DFT results

At the r2SCAN+rVV10 level, wurtzite AlN co-doped with Ga (4.17% of cation sites) and La (4.17% of cation sites) (zero stress, one Al₄₄Ga₂La₂N₄₈ special quasirandom structure (SQS)) shows an average Born effective charge of Al perpendicular to the c axis of 2.56 e, a Z*33(Al), mean, with axis 3 along c of 2.71 e, an average Born effective charge of Ga perpendicular to the c axis of 2.59 e, a Z*33(Ga), mean, with axis 3 along c of 2.57 e, an average Born effective charge of La perpendicular to the c axis of 3.76 e and a Z*33(La), mean, with axis 3 along c of 3.85 e.
At the r2SCAN+rVV10 level, wurtzite-type AlN with yttrium on 16.7% of the cation sites, segregated to every second (0001) plane (unstrained Al₄₀Y₈N₄₈ supercell) shows an average Born effective charge of Al perpendicular to the c axis of 2.59 e, a Z*33(Al), mean, with axis 3 along c of 2.68 e, an average Born effective charge of Y perpendicular to the c axis of 3.22 e, a Z*33(Y), mean, with axis 3 along c of 3.20 e, an average Born effective charge of N perpendicular to the c axis of -2.69 e and a Z*33(N), mean, with axis 3 along c of -2.77 e.